DFT results

Tersoff (force field) predicts that beta-cristobalite O₂Si (I-42d) (+1.5% biaxial strain parallel to (110)) has a strain energy of 2.324 meV/atom and an average of the two in-plane principal stresses (tension taken as positive) of 1.569 GPa. SevenNet-l3i5 (machine-learned potential) gives Ag₄BaGe₂Si₂Sr (Amm2) (+3% biaxial strain parallel to (001)) a strain energy of 6.070 meV/atom and an average of the two in-plane principal stresses (tension taken as positive) of 1.346 GPa.